CuNiInF6 in P-31c was studied in r2SCAN+U, where its electrons per atom (filled shells, Cu 3d) equals 9.7, its band centre from the Fermi level (filled shells, Cu 3d) equals -0.39 eV, its electrons per atom (filled shells, Ni 3d) equals 8.2, its band centre from the Fermi level (filled shells, Ni 3d) equals -5.30 eV, its electrons per atom (filled shells, In 5s) equals 0.5 and its band centre from the Fermi level (filled shells, In 5s) equals -9.00 eV.
triclinic C<sub>2</sub>H<sub>10</sub>N<sub>2</sub>Nd<sub>2</sub>O<sub>16</sub>S<sub>4</sub> in P-1 was studied in r2SCAN+rVV10 (remark: 4f levels left out), where its energy above hull equals 50 meV/atom and its density equals 3.31 g/cm³.
Within r2SCAN+rVV10, orthorhombic CsCuZrSeS<sub>2</sub> in Cmcm is found to have a mean Bader basin volume (Cs) of 35.4 Å³, a mean Bader basin volume (Cu) of 13.1 Å³, a mean Bader basin volume (Zr) of 12.8 Å³, a mean Bader basin volume (Se) of 28.2 Å³ and a mean Bader basin volume (S) of 29.9 Å³.
orthorhombic Y<sub>3</sub>GeC in Cmcm was studied in r2SCAN, where its states at the Fermi level per eV per atom of its element (Y 4d) equals 0.49, its states at the Fermi level per eV per atom of its element (Ge 4s) equals 0.010, its states at the Fermi level per eV per atom of its element (Ge 4p) equals 0.21 and its states at the Fermi level per eV per atom of its element (C 2p) equals 0.053.